First-principles data

Within transition-state theory on ωB97M-V//r2SCAN+rVV10, the reaction [C4H10O3Si]H* + Hf(NMe2)4 → [C4H10O3Si]Hf(NMe2)3* + HNMe2 (Hf(NMe2)4 = tetrakis(dimethylamido)hafnium) at a full inhibitor layer of butyltrihydroxysilane (bound by Si(nBu)(OH)3 + OH* → SiC4H11O3* + H2O; 4.2 per nm²) on a-HfO<sub>2</sub> with an OH site density of 6.7 sites/nm² (lateral cell area 1.19 nm², under 10 Pa of gas) (remark: not checked against measurements; one patch of a glass that a learned potential made; the reference layer relaxed to a lower form; with estimated vibrations) is found to have an Arrhenius activation energy of the surface reaction starting from the adsorbed state at 250 °C of 0.28 eV, a base-10 logarithm of the unimolecular rate constant from the adsorbed state in s⁻¹ at 250 °C of 6.6, a common logarithm of the rate coefficient for the reverse process (per second) at 250 °C of 3.0 and a log10 of the reaction probability per surface collision at 250 °C of -5.6.
The reaction Ru(chd)(CO)3 → C9H7O3Ru* + H* (by C-H scission, on the surface's metal atoms; Ru(chd)(CO)3 = tricarbonyl(1,3-cyclohexadiene)ruthenium) at a full inhibitor layer of aniline (bound by aniline → C6H6N* + ½ H2; 4.5 per nm²) on bare TiN(100) surface (in-plane cell area 1.78 nm²) was studied in r2SCAN+rVV10 (remark: not checked against measurements; from a constrained structure, not a true saddle), where its transition-state energy relative to the separated reactants equals 4.41 eV, its activation barrier relative to the adsorbed state equals 4.91 eV and its change in transition-state energy on inhibition, inhibited minus uninhibited, most favourable site on each surface equals 4.75 eV.